F<sub>2</sub> on the rutile SnO<sub>2</sub>(110) facet, hydroxylated with 4.7 terminal and 4.7 bridging OH per nm², coverage 0.78 per nm², reacted: split into OHF (with OH from the surface, unbound) and F (on Sn), 1 F-F bond opened by ωB97M-V//r²SCAN+rVV10 (remark: not checked against measurements; depends on the slab's thickness; other products may be lower) -> reactive adsorption energy relative to the gas-phase molecule (negative = exothermic) -2.08 eV
HF adsorbed on bare TiN(100), coverage 0.86 per nm², reacted: split into F (on Ti) and H (on Ti), 1 F-H bond opened by vdW-DF2 (remark: the same calculation in r2SCAN+rVV10 missed its lab check) -> reactive adsorption energy relative to the gas-phase molecule (negative = exothermic) -1.84 eV
W(CO)<sub>6</sub> on an initially clean (110) surface of RuAl, coverage 1.00 per nm², reacted: split into WC4O4 (on Al and Ru) and 2 × CO (on Ru), 2 W-C bonds opened by r²SCAN+rVV10 (remark: this method missed its lab check; other products may be lower) -> reactive adsorption energy relative to the gas-phase molecule (negative = exothermic) -5.06 eV
SiH3 adsorbed on bare Ru(0001), coverage 0.99 per nm², reacted: split into SiH (on Ru) and 2 × H (on Ru), 2 Si-H bonds opened by RPBE (remark: the same calculation in r2SCAN+rVV10 missed its lab check; other products may be lower) -> reactive adsorption energy relative to the gas-phase molecule (negative = exothermic) -3.75 eV